Simulation summary

- Rh5Ba2B4 (space group Fddd, orthorhombic), (113)-oriented surface: r²SCAN electron work function 2.42 eV
- Cu2TmSi2 (space group I4/mmm, tetragonal), (112)-oriented surface: r²SCAN electron work function 4.48 eV
- CaRhGe (space group P4/nmm), (001) surface: r²SCAN electron work function 2.31 eV
- Au3In (space group Pmmn), (021) surface: r2SCAN+rVV10 electron work function 4.79 eV
- Mo3Sr2Ba2O10 (space group I4/mmm, tetragonal), (001)-oriented surface: r2SCAN+rVV10 electron work function 1.76 eV
- Ir3Th2Ba (space group Cmcm, orthorhombic), (010)-oriented surface: GGA-PBE electron work function 1.71 eV
- RuCaSi3 (space group I4mm, tetragonal), (100)-oriented surface: r²SCAN electron work function 3.90 eV
- PbBaP (space group P4/nmm, tetragonal), (111)-oriented surface: r²SCAN electron work function 3.35 eV